First-principles data

zinc monoxide, indium–sodium defect pair (In_Zn–Na_Zn), charge 0, Cs symmetry, atom: the defect's Na, with 4 O as neighbours by r2SCAN => single-atom (Einstein) wavenumber (stiffest axis, with all other atoms held) 309 cm-1, single-atom (Einstein) wavenumber (middle axis, with all other atoms held) 299 cm-1, single-atom (Einstein) wavenumber (softest axis, with all other atoms held) 260 cm-1
α-aluminum(III) oxide, gallium–silicon defect pair (Ga_Al–Si_Al), charge 0, spin 1/2, about C3 symmetry, nucleus: Si with 6 O at 1.81 to 1.82 Å, part of the defect, 2.9 Å from the atom with the most spin by r2SCAN on HSE06 geometries (remark: this charge is never the stable one; the isotropic part lacks core polarization) => isotropic ²⁹Si hyperfine coupling a 2.83 MHz, axial ²⁹Si hyperfine coupling b (A∥ = a + 2b) -0.45 MHz
adsorbate-free RuAl(110), ordered monolayer of the phosphonic acid C11H25O3P (R-PO(OH)2 → RPO3H* + ½ H2, R = undecyl) by BEEF-vdW on rev-vdW-DF2 geometries (remark: not checked against measurements; r2SCAN+rVV10's magnetism here may be an artefact; a small difference, which magnifies errors) => reaction energy per added molecule (on going from 3.19 to 3.99 per nm², negative if favourable) -1.4 eV
hafnium zirconate (space group Pc), scandium–yttrium defect pair (Sc_Hf–Y_Zr), polar orthorhombic phase, Hf and Zr in alternate (001) planes, charge -1, spin 1/2, about C1 symmetry, nucleus: Zr with 7 O at 1.99 to 2.27 Å, 3.13 Å from the atom with the most spin by DD-PBE0 on HSE06 geometries (remark: this charge is never the stable one) => quadrupole coupling eQVzz/h of ⁹¹Zr 29.7 MHz, net spin on the atom (in its Voronoi cell) -0.005 electrons
fluorinated m-HfO2(-111) holding 18.3 F/nm², after 4.6/nm² exchanges of O for 2 F, one impact of a neutral 25 eV Ar atom, incidence ⊥ surface, F 0.85 Å off the incident axis at depth 2.1 Å, Hf 1.61 Å off it at depth 2.9 Å, slab T = 0 K, depth from the top host atom (+ below, − above) by r2SCAN molecular dynamics (remark: the total energy wasn't well conserved; one trajectory, not a mean) => kinetic energy of the slab (at 264.6 fs) 8.45 eV, kinetic energy of the slab (at 306.6 fs) 9.52 eV
(NH2 + H)/AlN(10-10) (1 NH2 per top Al site, 1 H per top N site), etch step *Al + *NH2 + HF(g) + NH3(g) → *Al-F + NH3(g) + NH3(g) (HF turning NH2 into NH3, with NH3 as the proton's relay), lateral cell size: 0.93 nm² by r2SCAN+rVV10 (remark: not checked against measurements) => co-adsorption energy of both molecules before reaction (negative if bound) -1.23 eV, reaction energy (from the separated reactants to the separated products) -1.44 eV, reaction energy (from the separated reactants to the adsorbed products, before desorption) -1.53 eV
non-crystalline SiO2 carrying 4.1 OH per nm² of surface, Sb atom (in C2H5OSb; bonded to O, and to 2 O of the surface) of the adsorbed product of the step O-H* + O-Sb(OEt)2* → (O)2Sb(OEt)* + EtOH (earlier: Sb(OEt)3 binds at O-H and loses OEt as EtOH), adsorbed at a surface density of 0.69 × 10¹⁴ per cm² by r2SCAN ΔSCF on r2SCAN+rVV10 geometries (remark: not checked against measurements; one small patch, and a learned potential made the glass; the surface is metastable, as it has a lower form; the product may have lower forms) => initial-state part of the Sb 3d5/2 shift (relative to Sb bonded to 3 O in gaseous Sb(OEt)3) 0.99 eV
ligand-exchange pathway from MoO2F2 + BCl3 to MoO2ClF + BCl2F in the gas phase by ωB97X-D3(BJ) => activation entropy at 298 K and 1 bar (from separated reactants, singlet path) -162.4 J/(mol K), zero-point contribution to the activation enthalpy (from separated reactants, singlet path) 1.4 kJ/mol
shorted parallel-plate capacitor made of (0001)-oriented WZ Al0.67Sc0.33N and (111)-oriented, titanium-terminated TiN electrodes, 8 cation planes thick, ordered alloy with zigzag chains of the rarer cation, rock-salt TiN strained to fit the film, abrupt single-domain model, with 1/3 N removed and 1/3 O added for each outermost cation at its top interface, polarized away from the top interface by HSE06 band edges on the r2SCAN+rVV10 line-up (remark: this method missed its lab check; the electrode is strained by up to 5.6%) => electron barrier (interface that the polarization points away from) 0.75 eV, electron barrier (interface that the polarization points toward) 2.15 eV, hole barrier (interface that the polarization points away from) 3.59 eV, hole barrier (interface that the polarization points toward) 2.19 eV
second transition state in the aqueous oxidation of the Si-Si bond of SiF3-SiH2PH2 (a cluster model of phosphorus-doped silicon) by peracetic acid, 3 further explicit waters, etchant at 1 mol/L, multistep oxidation; at this point: 2 Si-O bonds form, Si-Si breaks and O-O breaks by ωB97M-V/SMD//B3LYP-D4 => Si-Si Wiberg bond order (bond to the leaving group) 0.66, intrinsic atomic orbital charge on the central Si 1.75 e, intrinsic atomic orbital charge on the leaving Si 0.34 e, Si-O Wiberg bond order (forming bond) 0.05
amorphous In-Zn mixed oxide with a molar In-to-Zn ratio of 1:2, O atom (bonded to 1 In and 3 Zn; 3.40 Å from the defect) at an O vacancy (charge 0; the missing O was bonded to 2 In and 2 Zn; nearest metals In at 1.5 Å, Zn at 1.9 Å, Zn at 2.4 Å, In at 2.5 Å and Zn at 2.9 Å) by r2SCAN (remark: such values missed their lab check; a learned potential made the glass; includes a lasting rearrangement of the glass; the sign means little, as η is near 1) => quadrupole coupling C_Q of ¹⁷O -2.61 MHz, field-gradient asymmetry η 0.91
magnesium monoxide, gallium–hydrogen defect pair (Ga_Mg–H_i), charge +1, spin 1/2, about C4v symmetry, nucleus: Mg with 6 O at 2.04 to 2.20 Å and 1 H at 2.28 Å, 2.28 Å from the atom with the most spin, mean of 4 alike by DD-PBE0 on HSE06 geometries (remark: this charge is never the stable one) => quadrupole coupling eQVzz/h of ²⁵Mg -4.08 MHz, net spin on the atom (in its Voronoi cell) -0.001 electrons
transition state of the gas-phase protolysis Mo(N(CH3)2)4 + N2H4 → Mo(N(CH3)2)3(NH2NH) + HN(CH3)2, singlet reaction channel by ωB97X-D3(BJ) => Mo-N distance (breaking bond) 2.21 Å, Mo-N Mayer bond order (breaking bond) 0.55, H-N distance (breaking bond) 1.32 Å, H-N Mayer bond order (breaking bond) 0.45, Mo-N distance (forming bond) 2.22 Å, Mo-N Mayer bond order (forming bond) 0.59
gas-phase SiH2Cl2 activation by NiCl2 through oxidative addition to yield Ni(SiH2Cl)Cl3 by ωB97X-D3(BJ) (remark: a species has a lower, rearranged form; an atom bridges the metal and another atom in the product; a species is a high-lying quintet, not what would really form) => Si-Cl distance (broken bond, in the product) 3.45 Å, Si-Cl Mayer bond order (broken bond, in the product) 0.03, Ni-Si distance (new bond in the product) 2.79 Å, Ni-Si Mayer bond order (new bond in the product) 0.27, Ni-Cl distance (new bond in the product) 2.11 Å, Ni-Cl Mayer bond order (new bond in the product) 1.04
S diffusion along the coincidence interface of Rh(111) with bcc Ta(110), CSL-type match of 6:5 surface cells, in-plane rotation 19.5°, Ta strain -0.4% and -2.4% by PBEsol (remark: the same calculation in r2SCAN missed its lab check; an idealized interface; metastable, as the host can rebuild around the defect; the defect probably lies lower away from the interface) => energy of the S interstitial or interstitialcy above the most stable state of S there 1.08 eV
palladium monosilicide (space group Pnma), (001)-oriented surface, MnP-type structure, axes b < a < c, 18.4 Å slab, with a stepped cut in a cell of 6.56 × 6.56 Å at 116°, for the Pd atom 0.98 Å below the outermost atom by r2SCAN => Bader charge -0.68 e, shortest Pd-Si distance 2.389 Å
iridium (space group Fm-3m), vacancy-trapped argon, nearest neighbors of Ar: 12 Ir by PBEsol on rescaled r2SCAN geometries (remark: not checked against measurements; the small cell strains the interstitial, raising its energy) => binding energy of interstitial Ar to the vacancy (positive if they attract, without zero-point energy) 9.10 eV, binding energy of interstitial Ar to the vacancy (positive if they attract, with zero-point energy from r2SCAN) 9.14 eV
antiparallel bilayer of H-WTe2 in AbA CbC stacking, stacking order: bottom → top, anions: uppercase by r2SCAN+rVV10 (remark: not checked against measurements) => energy relative to AbA BaB stacking 40.36 meV per unit cell
BAs (F-43m) with Mg on 3.12% of the B sites (1.1×10²¹ cm⁻³), periodic array of neutral dopants, at the undoped r2SCAN lattice, no spin-orbit coupling by TASK on r2SCAN geometries (remark: not checked against measurements) => dopant scattering potential for holes (rms matrix element times cell volume, between states 0.66 Å⁻¹ apart and 0.48 eV from the band edge) 140 eV Å³
3C-carborundum, boron–carbon defect pair (B_Si–C_Si), ground-state structure at each charge state q by DD-r2SCAN (remark: not checked against measurements) => lowest principal value of the elastic dipole (positive if it expands the crystal) (charge 0) -23.9 eV, middle principal value of the elastic dipole (positive if it expands the crystal) (charge 0) -23.1 eV, highest principal value of the elastic dipole (positive if it expands the crystal) (charge 0) -11.0 eV
amorphous 1:2:1 indium-gallium-zinc oxide, O atom (bonded to 1 In and 2 Ga; 3.04 Å from the defect) at an O vacancy holding one H (charge +1; as H on metal; the missing O was bonded to 2 In and 1 Ga; nearest metals Ga at 1.9 Å, In at 2.3 Å, In at 2.3 Å, Zn at 3.0 Å and In at 3.7 Å) by r2SCAN (remark: such values missed their lab check; a learned potential made the glass) => quadrupole coupling C_Q of ¹⁷O 5.77 MHz, field-gradient asymmetry η 0.61
gaseous Co(CO)2(NO)(SMe2), name: dicarbonyl(dimethyl sulfide)(nitrosyl)cobalt by binary-encounter-Bethe (BEB) theory on Hartree-Fock orbitals with an ωB97M-V threshold (remark: not checked against measurements; its ionization threshold is unsure; Hartree-Fock's electronic state differs from DFT's, so it's rougher; spin-contaminated) => total electron-impact ionization cross section at 50 eV 16.4 Å², total electron-impact ionization cross section at 70 eV 18.4 Å², total electron-impact ionization cross section at 100 eV 18.9 Å², total electron-impact ionization cross section at 200 eV 16.3 Å², total electron-impact ionization cross section at 500 eV 10.3 Å², total electron-impact ionization cross section at 1000 eV 6.45 Å²
amorphous In-Ga-Zn oxide (In:Ga:Zn = 1:3:6), Zn atom (bonded to 3 O and 1 H; to 4 O without the defect; 1.68 Å from the defect) at an O vacancy holding one H (charge +1; as H on metal; the missing O was bonded to 4 Zn; nearest metals Zn at 2.0 Å, Zn at 2.0 Å, Zn at 2.9 Å, Zn at 2.9 Å and Zn at 3.3 Å) by r2SCAN (remark: such values missed their lab check; a learned potential made the glass) => quadrupole coupling C_Q of ⁶⁷Zn 19.6 MHz, field-gradient asymmetry η 0.25
N on O's site with added H near the interface of amorphous Al2O3 on β-Ga2O3(-201), 5.9 Å from interface 1 on the β-Ga2O3 side by HISS (remark: one site in one model; shallow levels aren't counted; its depth differs with its charge) => stable charge with the Fermi level at the VBM of β-Ga2O3 1 e, stable charge with the Fermi level at the CBM of β-Ga2O3 0.00 e
amorphous Nb2O5, reaction Nb-O + CH3OH → Nb-OCH3 + H-O of one molecule with one Nb-O bond, at one 1.8 Å bond picked for a low product, with the attacked Nb bonded to 5 O, and the leaving O to 2 Nb at an angle of 142° to the bond by r2SCAN on r2SCAN+rVV10 geometries (remark: barely checked against measurements; a learned potential made the glass; other bonds change too; probably about 0.2 eV too low, to judge by coupled cluster on molecules; the search is unsure in glasses with a metal; the attacked bond doesn't fully break) => transition-state energy (relative to the free gas and the empty glass) 0.87 eV, activation barrier (from the molecule's lowest state beside the bond) 0.91 eV
m-zirconium(IV) oxide, oxygen-site nitrogen, 3-coordinate O site, mean O–Zr bond length 2.09 Å, spin-only moments 1 μB (charge +2) and 0 μB (charge +1), charge +2 in a higher-lying local minimum by DD-r2SCAN + one-dimensional multiphonon theory with HSE06 coupling (remark: one charge is never the lowest (negative U); the host also self-traps holes; such values missed their lab check badly, and real capture can be far faster) => direct multiphonon capture cross-section at 300 K (hole capture at charge +1) 1.4e-18 cm²
the aqueous equilibrium [Ce(H2O)9]⁴⁺ + NO3⁻ ⇌ [Ce(NO3)(H2O)8]³⁺ + H2O, ligand, in any protonation state: nitrate by r2SCAN-D4/SMD//B3LYP-D4 with 12 explicit outer waters (remark: the same calculation in ωB97M-V/SMD missed its lab check; the method's mean absolute error on like measurements is 2.9 log units) => log10 of the binding constant at 25 °C 1.3
wurtzite-structure Zn0.67Mg0.33O with 2.08% cation-site occupancy by cerium and 2.08% charge-compensating metal-site vacancies, zero stress, single Zn30Mg16CeO48 SQS, homogeneous polarization switching via the nonpolar h-BN-like phase by PBEsol (remark: not checked against measurements) => energy of the reversed state relative to the start, with the dopants left in place 0.5 meV per formula unit, spontaneous polarization (half the charge switched along c) 85.6 μC/cm²
Si0.5Ge0.5(100)(2×1) surface with one chlorine atom bonded to each end of every dimer, Hf atom (bonded to 4 N, and to Cl of the surface) of intact adsorbed Hf(NMe2)4, adsorbed at a surface density of 0.82 × 10¹⁴ per cm² by HSE06 ΔSCF on r2SCAN+rVV10 geometries (remark: its lab check passed, but had no case like this; one random arrangement of the alloy; its calibration, in a metal, may not carry over; at best metastable, as a reacted form is lower; less sure for a transition metal in a compound) => core-level Hf 4f7/2 binding energy (from the vacuum level of the adsorbate-free surface, calibrated to one measured line) 21.10 eV
dissociation of adsorbed cyclo[C(CH3)(SiI3)CHCHCHCH] into adsorbed MeCp and adsorbed SiI3 on Si-terminated HfSi(210), with axes b < c < a by rev-vdW-DF2 (remark: this method missed its lab check; it probably has a faster way to split; further bonds break past the saddle) => energy of the transition state relative to the gas-phase reactant -1.98 eV
amorphous Ga-Zn mixed oxide with a molar Ga-to-Zn ratio of 1:1, O atom (bonded to 3 Zn; to 1 Ga and 2 Zn without the defect; 3.58 Å from the defect) at an O vacancy (charge +2; the missing O was bonded to 2 Ga and 1 Zn; nearest metals Zn at 1.6 Å, Ga at 2.2 Å, Ga at 2.6 Å, Zn at 3.2 Å and Ga at 3.3 Å) by r2SCAN (remark: not checked against measurements; a learned potential made the glass; includes a lasting rearrangement of the glass; without the cell's charged background, about 0.2 eV higher per unit of positive charge; with the core hole its sign may differ) => initial-state O 1s binding-energy shift (relative to its element's mean in the defect-free film) -0.45 eV, initial-state O 1s binding-energy shift (relative to the same atom without the defect) -0.72 eV
bare β-Si3N4(0001), C atom (in C3H7O; bonded to 3 H and C; C-C 1.51 Å) of reacted iPrOH (split into C3H7O (on Si) and H (on N)), coverage 0.67 per nm² by HSE06 ΔSCF on r2SCAN+rVV10 geometries (remark: its lab check passed, but had no case like this; the surface is metastable, as it has a lower form; other products may be lower) => core-level C 1s binding energy (from the vacuum level of the adsorbate-free surface, calibrated to one measured line) 289.45 eV